Calculated properties

Nb3V2Ru3 [Amm2] / TPSS (remark: doubtful: it includes the strain energy of another functional's geometry) / energy of mixing from V5Ru3 and Nb5Ru3 in the Cmmm structure 40.14 meV/atom